Calculated properties

Calculations on BaMg₂S₃O₁₂ (R3̄c) with DFT-HSE06 yield a computed band gap E_g of 7.26 eV.

With r²SCAN+rVV10, we obtain for Zn₂Au₂Cs (I4/mmm) a computed band gap E_g of 0.00 eV.

With DD-r²SCANH with spin-orbit coupling, we obtain for ZnPtF6 (R-3) a computed band gap E_g of 6.37 eV.

With DFT-r2SCAN, we obtain for calcium amide (I4̄2d) a computed band gap E_g of 3.04 eV.

With an optimally tuned hybrid with spin-orbit coupling, we obtain for ScNa₃Br₆ (R3̄) a computed band gap E_g of 6.64 eV.

Calculations on lanthanum copper oxysulfide (P4/nmm) with DFT-HSE06 yield a computed band gap E_g of 2.99 eV. As measured, it has a band gap of 3.1 eV (298 K).

Calculations on K3CuO2 (I4/mmm) with DFT-HSE06 yield a computed band gap E_g of 2.77 eV.

With DFT-PBEsol, we obtain for Rh₅Sc₂B₂Te (P4/mbm) a computed band gap E_g of 0.00 eV.

With DFT-HSE06, we obtain for AgYO₂ (R3̄m) a computed band gap E_g of 3.83 eV.

Calculations on ZnBa₄O₂N₂ (I4/mmm) with DFT-HSE06 yield a computed band gap E_g of 1.33 eV.

Calculations on NbYN₂ (Cm) with DFT-PBE yield a computed band gap E_g of 0.00 eV.

With DFT-HSE06, we obtain for elpasolite ScNaCs₂Br₆ a computed band gap E_g of 4.54 eV.

Calculations on CoCe₂Ge (Pmmn) with DFT-r2SCAN yield a computed band gap E_g of 0.00 eV.

With DFT-HSE06, we obtain for MgTiW3N6 (P-31m) a computed band gap E_g of 0.00 eV.

Calculations on Mo2O5Cl2 (P-1) with DFT-HSE06 yield a computed band gap E_g of 2.68 eV.

Calculations on BaMg(CO3)2 (R-3c) with HSE06+D3 yield a computed band gap E_g of 6.36 eV.